Calculated properties

Si(100)-(2×1), with one H on each dimer atom, band of the rock of CH2 bonded to C and Si (mixed with the rock of CH2 bonded to two C; one mode per cell) at the reacting site after the step Si-H* + Si(nPr)Cl3 → Si-Si(nPr)Cl2* + HCl, 1.2 nm² cell | DFT (PBEsol) (remark: not checked against measurements; the product may have lower forms) | infrared band strength per cell for out-of-plane polarisation: 13 km/mol
α-cristobalite SiO2(101) with 4.9 single silanols per nm², band of the Si-O stretch of OH bonded to Ru and Si (one mode per cell) at the reacting site after the step O-Ru(C5H5)(CO)2* + H2O → O-Ru(OH)(CO)2* + CpH (earlier: RuCpEt(CO)2 binds at O-H and loses Et as C2H6), 1.6 nm² cell | DFT (PBEsol) (remark: not checked against measurements; the product may have lower forms) | infrared band strength per cell for out-of-plane polarisation: 6.3 km/mol
hydroxylated m-HfO2(-111) with 2.3 terminal and 2.3 bridging OH groups per nm², band of the torsion of OH bonded to Hf (mixed with the motion of the slab's own bonds; one mode per cell) at the reacting site before the step O-H* + TaCl5 → O-TaCl4* + HCl, simulation cell of 1.3 nm² | r2SCAN+rVV10 (remark: not checked against measurements; less sure, as it couples to atoms that were held) | infrared band strength per cell for out-of-plane polarisation: 22 km/mol
β-Si3N4(10-10) with 4.5 NH2 and 4.5 NH per nm², band of the N-H stretch of NH bonded to two Si (2 modes per cell) at the reacting site before the step N-H* + Hf(NMe2)4 → N-Hf(NMe2)3* + HNMe2, 1.3 nm² cell | DFT (PBEsol) (remark: not checked against measurements) | infrared band strength per cell for out-of-plane polarisation: 6.3 km/mol
a-InGaZnO4 surface at a coverage of 6.9 OH/nm², band of the Ga-O stretch of OH bonded to Ga (one mode per cell) at the reacting site before the step O-H* + O-SiH3* → (O)2SiH2* + H2 (earlier: SiH3(NiPr2) binds at O-H and loses NiPr2 as HNiPr2), simulation cell of 1.2 nm² | rev-vdW-DF2 (remark: not checked against measurements; one small patch, and a learned potential made the glass) | infrared band strength per cell for out-of-plane polarisation: 10 km/mol
bare Ru(0001), band of the C-H stretch of CH3 bonded to three Ru (one mode per cell) at the reacting site after the step AlMe2(OiPr) → AlMe(OiPr)* + Me*, 1.0 nm² cell | DFT (PBEsol) (remark: not checked against measurements; the product may have lower forms) | infrared band strength per cell for out-of-plane polarisation: 0.0 km/mol